First-principles data

r²SCAN+D3(BJ) predicts that Ga₃Al₂P₅(100) surface in C2, monoclinic (8.6 Å thick film) has an ionisation energy of 4.98 eV.
rMS-RPBEl predicts that In₂PSb(110) surface in I4̄2d, tetragonal (4.4 Å thick film) has an ionisation energy of 5.01 eV.
r²SCAN+rVV10 predicts that a 2D form of Bi₂SSe₂ in R3m, rhombohedral (number of layers: 2) (remark: doubtful) has an ionisation energy of 6.41 eV.
HSE gives Pb₄CdSTe₄(112̄0) surface in R3̄m, rhombohedral (8.8 Å thick film) an ionisation energy of 5.12 eV.
HSE predicts that a film, in (001) orientation, of CsNaZnS₂ (around 8 Å in thickness, indices relative to the ordered structure's axes) has an ionisation energy of 5.00 eV.
GGA-PBEsol predicts that a film, in (010) orientation, of cadmium germanium nitride (CdGeN₂) (approximately 14 Å thick, indexed in the ordered unit cell, with Zn on the outermost Cd sites) has an ionisation energy of 6.16 eV.
HSE predicts that NaMg₂InSe₄(100) surface in I4̄2m, tetragonal (6.2 Å thick film) has an ionisation energy of 5.99 eV.
BEEF-vdW gives Cd incorporated on the Hg sublattice in a sheet of mercuric iodide (HgI₂) (1-in-8 replacement) an ionisation energy of 6.68 eV.